| compound | space group | method | result |
|---|---|---|---|
| Ca2MnOsO6 | P21/c | r2SCAN+U | formation energy -2.37 eV per atom |
| CrB-type PtNd | - | DFT-PBE | density 11.51 g/cm³; energy above competing phases 7 meV/atom; states at Fermi level 0.65 per eV per atom |
| FeRb₃O₄ | Imm2 | r2SCAN+U | formation energy -1.44 eV per atom |
| Sc₅CsS₈ | C2/m | DFT-HSE06 | calculated least direct gap 2.71 eV |
| SnGaPd₂ | Pmc2₁ | DFT-r2SCAN | magnetic moment 0.00 μB per atom |
| HgIBr (mercury(II) bromide iodide) | Pca2₁ | r2SCAN+D4 | magnetic moment 0.00 μB per atom |
| LiSrN2 | Pnma | DFT-r2SCAN | density 3.67 g/cm³; energy above competing phases 153 meV/atom; cohesive energy 3.68 eV/atom; states at Fermi level 0.28 per eV per atom |
| In₉Ir₂Ba | P6/mmm | DFT-r2SCAN | density 8.65 g/cm³; energy above competing phases -18 meV/atom; cohesive energy 3.55 eV/atom; states at Fermi level 0.16 per eV per atom |
| NiGdSi | Pnma | DFT-r2SCAN | formation energy -0.76 eV per atom |
| Ru₂KSb₂ | I4/mmm | DFT-r2SCAN | magnetic moment 0.00 μB per atom |
| ScCrB₂O₆ | R3̄ | DFT-r2SCAN | volume 9.3 Å³ per atom |
| RhIr2Te3Cl3 | C2/m | r2SCAN+D4 | formation energy -0.53 eV per atom |
| ZnK₃H₅ | I4/mcm | DFT-HSE06 | calculated least direct gap 4.83 eV; density 1.97 g/cm³; energy above competing phases 0 meV/atom |
| ZrBeYN₃ | Cmcm | DFT-r2SCAN | density 5.48 g/cm³; energy above competing phases 63 meV/atom; cohesive energy 6.31 eV/atom |
| Rb₂(OH)₂·H₂O | Amm2 | r2SCAN+rVV10 | magnetic moment 0.00 μB per atom |
| SiF (silicon monofluoride) | R3̄m | r2SCAN+rVV10 | volume 18.5 Å³ per atom |
| NiFeSe4 | P21/c | DFT-r2SCAN | density 6.95 g/cm³; cohesive energy 3.54 eV/atom |
| GaP₃O₉ (gallium metaphosphate) | P6̄c2 | DFT-r2SCAN | magnetic moment 0.00 μB per atom |
| LiRuO3 | R-3 | DFT-r2SCAN | density 4.91 g/cm³; energy above competing phases 14 meV/atom; cohesive energy 4.73 eV/atom |
| Ni₄LuLaB₄ | C2 | DFT-PBE | volume 12.6 Å³ per atom |
| PdHgO₂ | C2/m | DFT-r2SCAN | density 9.63 g/cm³; energy above competing phases 49 meV/atom; cohesive energy 3.01 eV/atom |
| Ir₂CoFe₃Si₂ | P4̄m2 | DFT-r2SCAN | formation energy -0.40 eV per atom |
| NiFe₃ | P4/mmm | DFT-r2SCAN | magnetic moment 2.32 μB per atom |
| HgLiRbCl₄ | I4̄ | r2SCAN+rVV10 | density 3.55 g/cm³; cohesive energy 2.80 eV/atom |